Computed values

L21 DyAg2In by r2SCAN -> resistivity rise at 300 K 0.34 % per K, resistivity at 77 K 4.5 μΩ cm, resistivity of 8nm wire along best of three axes at 300 K 36 μΩ cm, current weighted mean free path at 300 K 8.4 nm, Drude lifetime at 300 K 9.8 fs, electronic thermal conductivity by Wiedemann Franz at 300 K 36 W/(m K)
orthorhombic HoPtAl in #62 by r2SCAN -> resistivity rise at 300 K 0.36 % per K, resistivity at 77 K 5.8 μΩ cm, resistivity of 8nm wire along best of three axes at 300 K 41 μΩ cm, current weighted mean free path at 300 K 7.3 nm, Drude lifetime at 300 K 12 fs, electronic thermal conductivity by Wiedemann Franz at 300 K 23 W/(m K)
Ba2ZrNbO6 in Fm-3m by r2SCAN -> resistivity rise at 300 K 0.48 % per K, resistivity at 77 K 1.1 μΩ cm, resistivity of 8nm wire along best of three axes at 300 K 33 μΩ cm, current weighted mean free path at 300 K 14 nm, Drude lifetime at 300 K 25 fs, electronic thermal conductivity by Wiedemann Franz at 300 K 43 W/(m K)
monoclinic Sr3Zn2Ge4 in #12 by r2SCAN -> resistivity rise at 300 K 0.35 % per K, resistivity at 77 K 19 μΩ cm, resistivity of 8nm wire along best of three axes at 300 K 66 μΩ cm, current weighted mean free path at 300 K 5.8 nm, Drude lifetime at 300 K 10 fs, electronic thermal conductivity by Wiedemann Franz at 300 K 7.7 W/(m K)
CaBe2Ge2-type LaNi2As2 by r2SCAN -> resistivity rise at 300 K 0.34 % per K, resistivity at 77 K 11 μΩ cm, resistivity of 8nm wire along best of three axes at 300 K 73 μΩ cm, current weighted mean free path at 300 K 6.7 nm, Drude lifetime at 300 K 7.6 fs, electronic thermal conductivity by Wiedemann Franz at 300 K 15 W/(m K)
orthorhombic Pr3Ni4Ge4 in #71 by r2SCAN -> resistivity rise at 300 K 0.35 % per K, resistivity at 77 K 10 μΩ cm, resistivity of 8nm wire along best of three axes at 300 K 61 μΩ cm, current weighted mean free path at 300 K 3.3 nm, Drude lifetime at 300 K 7.3 fs, electronic thermal conductivity by Wiedemann Franz at 300 K 13 W/(m K)
tetragonal YNiB4 in #139 by r2SCAN -> resistivity rise at 300 K 0.50 % per K, resistivity at 77 K 2.2 μΩ cm, resistivity of 8nm wire along best of three axes at 300 K 54 μΩ cm, current weighted mean free path at 300 K 7.6 nm, Drude lifetime at 300 K 19 fs, electronic thermal conductivity by Wiedemann Franz at 300 K 22 W/(m K)
orthorhombic Ba4CaMg3 in #47 by r2SCAN -> resistivity rise at 300 K 0.34 % per K, resistivity at 77 K 18 μΩ cm, resistivity of 8nm wire along best of three axes at 300 K 79 μΩ cm, current weighted mean free path at 300 K 3.7 nm, Drude lifetime at 300 K 9.0 fs, electronic thermal conductivity by Wiedemann Franz at 300 K 9.1 W/(m K)
TiPt8 in I4/mmm by r2SCAN -> resistivity rise at 300 K 0.35 % per K, resistivity at 77 K 2.3 μΩ cm, resistivity of 8nm wire along best of three axes at 300 K 21 μΩ cm, current weighted mean free path at 300 K 7.8 nm, Drude lifetime at 300 K 11 fs, electronic thermal conductivity by Wiedemann Franz at 300 K 60 W/(m K)
Rh6Sn5B2 in P-62m by PBEsol with spin–orbit coupling -> resistivity rise at 300 K 0.37 % per K, resistivity at 77 K 3.3 μΩ cm, resistivity of 8nm wire along best of three axes at 300 K 48 μΩ cm, current weighted mean free path at 300 K 12 nm, Drude lifetime at 300 K 22 fs, electronic thermal conductivity by Wiedemann Franz at 300 K 35 W/(m K)
tetragonal Sr2Cu3AlGe4 in #115 by r2SCAN -> resistivity rise at 300 K 0.36 % per K, resistivity at 77 K 3.7 μΩ cm, resistivity of 8nm wire along best of three axes at 300 K 32 μΩ cm, current weighted mean free path at 300 K 9.0 nm, Drude lifetime at 300 K 12 fs, electronic thermal conductivity by Wiedemann Franz at 300 K 35 W/(m K)
Dy2Pd2In in P4/mbm by r2SCAN -> resistivity rise at 300 K 0.34 % per K, resistivity at 77 K 7.3 μΩ cm, resistivity of 8nm wire along best of three axes at 300 K 37 μΩ cm, current weighted mean free path at 300 K 6.2 nm, Drude lifetime at 300 K 10 fs, electronic thermal conductivity by Wiedemann Franz at 300 K 21 W/(m K)
orthorhombic CaLaSn2 in #38 by r2SCAN -> resistivity rise at 300 K 0.35 % per K, resistivity at 77 K 17 μΩ cm, resistivity of 8nm wire along best of three axes at 300 K 54 μΩ cm, current weighted mean free path at 300 K 3.7 nm, Drude lifetime at 300 K 9.3 fs, electronic thermal conductivity by Wiedemann Franz at 300 K 8.3 W/(m K)
fluorite-type PtSn2 by PBEsol with spin–orbit coupling -> resistivity rise at 300 K 0.34 % per K, resistivity at 77 K 3.0 μΩ cm, resistivity of 8nm wire along best of three axes at 300 K 26 μΩ cm, current weighted mean free path at 300 K 11 nm, Drude lifetime at 300 K 12 fs, electronic thermal conductivity by Wiedemann Franz at 300 K 50 W/(m K)
hexagonal Mg2PtSi in #194 by r2SCAN -> resistivity rise at 300 K 0.38 % per K, resistivity at 77 K 1.9 μΩ cm, resistivity of 8nm wire along best of three axes at 300 K 22 μΩ cm, current weighted mean free path at 300 K 16 nm, Drude lifetime at 300 K 18 fs, electronic thermal conductivity by Wiedemann Franz at 300 K 58 W/(m K)
tetragonal Ni2ZnAl in #123 by r2SCAN -> resistivity rise at 300 K 0.36 % per K, resistivity at 77 K 1.3 μΩ cm, resistivity of 8nm wire along best of three axes at 300 K 18 μΩ cm, current weighted mean free path at 300 K 12 nm, Drude lifetime at 300 K 15 fs, electronic thermal conductivity by Wiedemann Franz at 300 K 93 W/(m K)
ullmannite-type NiSbSe by r2SCAN -> resistivity rise at 300 K 0.36 % per K, resistivity at 77 K 4.9 μΩ cm, resistivity of 8nm wire along best of three axes at 300 K 71 μΩ cm, current weighted mean free path at 300 K 9.8 nm, Drude lifetime at 300 K 18 fs, electronic thermal conductivity by Wiedemann Franz at 300 K 23 W/(m K)
HoRu3B2 in P6/mmm by r2SCAN -> resistivity rise at 300 K 0.37 % per K, resistivity at 77 K 7.0 μΩ cm, resistivity of 8nm wire along best of three axes at 300 K 32 μΩ cm, current weighted mean free path at 300 K 3.0 nm, Drude lifetime at 300 K 5.9 fs, electronic thermal conductivity by Wiedemann Franz at 300 K 18 W/(m K)
C14 Laves phase YbMg2 by r2SCAN -> resistivity rise at 300 K 0.36 % per K, resistivity at 77 K 2.2 μΩ cm, current weighted mean free path at 300 K 13 nm, Drude lifetime at 300 K 28 fs, electronic thermal conductivity by Wiedemann Franz at 300 K 57 W/(m K), plasma energy 3.7 eV
β-NiAl by r2SCAN -> resistivity rise at 300 K 0.37 % per K, resistivity at 77 K 0.76 μΩ cm, resistivity of 8nm wire along best of three axes at 300 K 15 μΩ cm, current weighted mean free path at 300 K 19 nm, Drude lifetime at 300 K 17 fs, electronic thermal conductivity by Wiedemann Franz at 300 K 130 W/(m K)
cubic RhPtZn2 in #225 by PBEsol with spin–orbit coupling -> resistivity rise at 300 K 0.35 % per K, resistivity at 77 K 0.64 μΩ cm, resistivity of 8nm wire along best of three axes at 300 K 22 μΩ cm, current weighted mean free path at 300 K 38 nm, Drude lifetime at 300 K 40 fs, electronic thermal conductivity by Wiedemann Franz at 300 K 200 W/(m K)
tetragonal Sc2Ir5P2 in #123 by PBEsol with spin–orbit coupling -> resistivity rise at 300 K 0.38 % per K, resistivity at 77 K 4.3 μΩ cm, resistivity of 8nm wire along best of three axes at 300 K 47 μΩ cm, current weighted mean free path at 300 K 7.2 nm, Drude lifetime at 300 K 17 fs, electronic thermal conductivity by Wiedemann Franz at 300 K 25 W/(m K)
orthorhombic Ba2BiSb2 in #71 by PBEsol with spin–orbit coupling -> resistivity rise at 300 K 0.34 % per K, resistivity at 77 K 24 μΩ cm, resistivity of 8nm wire along best of three axes at 300 K 53 μΩ cm, current weighted mean free path at 300 K 3.3 nm, Drude lifetime at 300 K 4.3 fs, electronic thermal conductivity by Wiedemann Franz at 300 K 7.1 W/(m K)
hexagonal SrAu5 in #191 by PBEsol with spin–orbit coupling -> resistivity rise at 300 K 0.34 % per K, resistivity at 77 K 3.6 μΩ cm, resistivity of 8nm wire along best of three axes at 300 K 19 μΩ cm, current weighted mean free path at 300 K 10 nm, Drude lifetime at 300 K 12 fs, electronic thermal conductivity by Wiedemann Franz at 300 K 46 W/(m K)
tetragonal ordered Hf0.2Zr0.8C in #139 by PBEsol with spin–orbit coupling -> resistivity rise at 300 K 0.52 % per K, resistivity at 77 K 0.95 μΩ cm, resistivity of 8nm wire along best of three axes at 300 K 49 μΩ cm, current weighted mean free path at 300 K 23 nm, Drude lifetime at 300 K 31 fs, electronic thermal conductivity by Wiedemann Franz at 300 K 42 W/(m K)
ThMg2 in Fd-3m by PBEsol with spin–orbit coupling -> resistivity rise at 300 K 0.34 % per K, resistivity at 77 K 12 μΩ cm, resistivity of 8nm wire along best of three axes at 300 K 76 μΩ cm, current weighted mean free path at 300 K 3.5 nm, Drude lifetime at 300 K 8.4 fs, electronic thermal conductivity by Wiedemann Franz at 300 K 13 W/(m K)
tetragonal LaIrP in #109 by PBEsol with spin–orbit coupling -> resistivity rise at 300 K 0.35 % per K, resistivity at 77 K 24 μΩ cm, resistivity of 8nm wire along best of three axes at 300 K 140 μΩ cm, current weighted mean free path at 300 K 1.8 nm, Drude lifetime at 300 K 4.6 fs, electronic thermal conductivity by Wiedemann Franz at 300 K 5.6 W/(m K)
Mg2Si in Pnma by r2SCAN -> resistivity rise at 300 K 0.38 % per K, resistivity at 77 K 8.1 μΩ cm, resistivity of 8nm wire along best of three axes at 300 K 88 μΩ cm, current weighted mean free path at 300 K 11 nm, Drude lifetime at 300 K 17 fs, electronic thermal conductivity by Wiedemann Franz at 300 K 12 W/(m K)
cubic HoCu4Ag in #216 by r2SCAN -> resistivity rise at 300 K 0.36 % per K, resistivity at 77 K 4.7 μΩ cm, resistivity of 8nm wire along best of three axes at 300 K 48 μΩ cm, current weighted mean free path at 300 K 7.1 nm, Drude lifetime at 300 K 14 fs, electronic thermal conductivity by Wiedemann Franz at 300 K 27 W/(m K)
tetragonal Nb3Te2 in #139 by PBEsol with spin–orbit coupling -> resistivity rise at 300 K 0.36 % per K, resistivity at 77 K 4.7 μΩ cm, resistivity of 8nm wire along best of three axes at 300 K 31 μΩ cm, current weighted mean free path at 300 K 6.2 nm, Drude lifetime at 300 K 9.7 fs, electronic thermal conductivity by Wiedemann Franz at 300 K 24 W/(m K)
cubic Sm3Ga in #221 by r2SCAN -> resistivity rise at 300 K 0.34 % per K, resistivity at 77 K 24 μΩ cm, resistivity of 8nm wire along best of three axes at 300 K 110 μΩ cm, current weighted mean free path at 300 K 1.4 nm, Drude lifetime at 300 K 2.9 fs, electronic thermal conductivity by Wiedemann Franz at 300 K 7.1 W/(m K)
orthorhombic Ca2MgPt2 in #71 by r2SCAN -> resistivity rise at 300 K 0.35 % per K, resistivity at 77 K 1.7 μΩ cm, resistivity of 8nm wire along best of three axes at 300 K 19 μΩ cm, current weighted mean free path at 300 K 17 nm, Drude lifetime at 300 K 20 fs, electronic thermal conductivity by Wiedemann Franz at 300 K 78 W/(m K)